Computed values

Co diffusion along the coincidence interface of Cu(001) with TiN(001), lattices matched 13:9 by surface cells, in-plane rotation 33.7°, TiN lattice strained to fit by 1.5% and 1.5%; r2SCAN (remark: this method missed its lab check; an idealized interface); energy of the substitutional Co above the most stable state of Co there 0.00 eV; energy of the pair of substitutional Co and a vacancy on Cu sites above the most stable state of Co there 0.29 eV
diffusion of Co along the fcc Ir Σ5 (210)[001] symmetric tilt GB; RPBE (remark: the same calculation in r2SCAN missed its lab check); energy of the substitutional Co above the most stable state of Co there 0.00 eV; energy of the pair of substitutional Co and a vacancy on Ir sites above the most stable state of Co there 1.19 eV; energy of the Co interstitial or interstitialcy above the most stable state of Co there 0.59 eV